DFT results

copper bismuth fluoride CuBiF₄ in Cmmm by SevenNet-l3i5 (machine-learned potential) (remark: doubtful: it relaxed to a cell whose proportions differ from the given one's by over 8%; without LO-TO splitting) → highest Γ-point phonon frequency 376 cm⁻¹
SnSiSe4 in I-4 by MACE-MPA-0 (machine-learned potential) (remark: without LO-TO splitting) → highest Γ-point phonon frequency 371 cm⁻¹
copper indium aluminum oxide Cu₂InAlO₄ in C2/m, (001) in-plane biaxial strain of -0.5% by SevenNet-0 (machine-learned potential) (remark: without LO-TO splitting) → highest Γ-point phonon frequency 678 cm⁻¹
intermetallic V₂WTi in Fm3̄m by PET-OMat-S (machine-learned potential) (remark: without LO-TO splitting) → highest Γ-point phonon frequency 255 cm⁻¹
GeSc₂S₄ in I4̄m2 by PBE (remark: without LO-TO splitting) → highest Γ-point phonon frequency 308 cm⁻¹
barium scandium tantalum oxide Ba₂ScTaO₆ in P4/mmm by SevenNet-0 (machine-learned potential) (remark: without LO-TO splitting) → highest Γ-point phonon frequency 709 cm⁻¹
intermetallic Zr₂CoCu in Pm by PBEsol (remark: without LO-TO splitting) → highest Γ-point phonon frequency 237 cm⁻¹
intermetallic CuMg in Pm3̄m, [001], [110] shear strain component = +1.5% by EAM (force field) (remark: without LO-TO splitting) → highest Γ-point phonon frequency 270 cm⁻¹
GeTiO₄ in Cmmm by PET-OMat-S (machine-learned potential) (remark: without LO-TO splitting) → highest Γ-point phonon frequency 772 cm⁻¹
CdGeP2 in P-4m2, at 2 GPa by PBE (remark: without LO-TO splitting) → highest Γ-point phonon frequency 361 cm⁻¹
indium gallium aluminum oxide InGa₂AlO₆ in R3 by LDA (remark: without LO-TO splitting) → highest Γ-point phonon frequency 683 cm⁻¹
rock-salt AlP in Fm-3m by PBEsol (remark: without LO-TO splitting) → highest Γ-point phonon frequency 245 cm⁻¹ [experiment: AlP (zincblende, F-43m): zone-centre TO phonon 54.5 meV]
fluorite-type nickel disilicide by GFN1-xTB (tight binding) (remark: without LO-TO splitting) → highest Γ-point phonon frequency 185 cm⁻¹
GaAl3Sb2As2 in Pm, +1% uniaxial strain along [010] by PET-OMat-S (machine-learned potential) (remark: without LO-TO splitting) → highest Γ-point phonon frequency 338 cm⁻¹
AgBiAsI in R3m by r2SCAN+D4 (remark: without LO-TO splitting) → highest Γ-point phonon frequency 183 cm⁻¹
WC-type MoN in P-6m2, -2% biaxial strain in the (10-10) plane by SevenNet-0 (machine-learned potential) (remark: without LO-TO splitting) → highest Γ-point phonon frequency 413 cm⁻¹